First-principles data

crystal & symmetry & system & method & remark & result \\
\hline
Co4 Ir1 Ru1 & Amm2, #38 & - & SevenNet-0 (machine-learned potential) & - & G_H 49.99 GPa; VRH Young's modulus 139.8 GPa; VRH Poisson's ratio 0.399; polycrystalline longitudinal sound velocity 4.993 km s⁻¹; transverse elastic wave velocity in the polycrystal 2.051 km s⁻¹; Θ_D (elastic) 299.2 K \\
Mn1 Mo1 O6 Te1 & P21212, #18 & 2D form, 2 layers & r2SCAN+rVV10 & not the ground state & largest local magnetic moment (spin contribution) 4.338 μB \\